Simulation summary

r2SCAN predicts that cubic IrRhMnTi in F-43m, No. 216 has an ε_2 at 0.5 eV excluding the intraband (Drude) term of 48, an ε_2 at 0.75 eV excluding the intraband (Drude) term of 45, an ε_2 at 1 eV excluding the intraband (Drude) term of 43, an ε_2 at 1.25 eV excluding the intraband (Drude) term of 32, an ε_2 at 1.5 eV excluding the intraband (Drude) term of 33 and an ε_2 at 2 eV excluding the intraband (Drude) term of 22.

r2SCAN predicts that Y3ZrN4 in Cmmm has an ε_2 at 3 eV excluding the intraband (Drude) term of 3.9 and an ε_2 at 5 eV excluding the intraband (Drude) term of 3.6.

r2SCAN predicts that Rh4SnSb3 in Pm has an ε_2 at 3 eV excluding the intraband (Drude) term of 15 and an ε_2 at 5 eV excluding the intraband (Drude) term of 13.

r2SCAN gives La5Ru3In2 in I213 an ε_2 at 0.5 eV excluding the intraband (Drude) term of 65, an ε_2 at 0.75 eV excluding the intraband (Drude) term of 37, an ε_2 at 1 eV excluding the intraband (Drude) term of 27, an ε_2 at 1.25 eV excluding the intraband (Drude) term of 27, an ε_2 at 1.5 eV excluding the intraband (Drude) term of 27 and an ε_2 at 2 eV excluding the intraband (Drude) term of 25.

r2SCAN predicts that monoclinic Ru2Zr3Sc2 in C2/m, No. 12 has an ε_2 at 3 eV excluding the intraband (Drude) term of 18 and an ε_2 at 5 eV excluding the intraband (Drude) term of 9.2.

r2SCAN predicts that tetragonal AuTiHf2N in P4/mmm, No. 123 has an ε_2 at 3 eV excluding the intraband (Drude) term of 14 and an ε_2 at 5 eV excluding the intraband (Drude) term of 8.0.

r2SCAN predicts that La2Ir3ZnP4 in P-4m2 has an ε_2 at 3 eV excluding the intraband (Drude) term of 11 and an ε_2 at 5 eV excluding the intraband (Drude) term of 11.

r²SCAN+rVV10 gives tetragonal Bi4SnIn15 in P4/mmm, No. 123 an ε_2 at 0.5 eV excluding the intraband (Drude) term of 139, an ε_2 at 0.75 eV excluding the intraband (Drude) term of 81, an ε_2 at 1 eV excluding the intraband (Drude) term of 68, an ε_2 at 1.25 eV excluding the intraband (Drude) term of 48, an ε_2 at 1.5 eV excluding the intraband (Drude) term of 36 and an ε_2 at 2 eV excluding the intraband (Drude) term of 23.

r2SCAN predicts that CaMg6Ga6 in Immm has an ε_2 at 3 eV excluding the intraband (Drude) term of 10 and an ε_2 at 5 eV excluding the intraband (Drude) term of 2.5.

r2SCAN gives tetragonal Sn2Ti4N in I4/mmm, No. 139 an ε_2 at 0.5 eV excluding the intraband (Drude) term of 50, an ε_2 at 0.75 eV excluding the intraband (Drude) term of 40, an ε_2 at 1 eV excluding the intraband (Drude) term of 37, an ε_2 at 1.25 eV excluding the intraband (Drude) term of 23, an ε_2 at 1.5 eV excluding the intraband (Drude) term of 18 and an ε_2 at 2 eV excluding the intraband (Drude) term of 16.

r2SCAN gives EuPdTl2 in Cmcm an ε_2 at 3 eV excluding the intraband (Drude) term of 12 and an ε_2 at 5 eV excluding the intraband (Drude) term of 4.5.

r2SCAN predicts that monoclinic Zr3Te in P2_1/m, No. 11 has an ε_2 at 3 eV excluding the intraband (Drude) term of 14 and an ε_2 at 5 eV excluding the intraband (Drude) term of 9.3.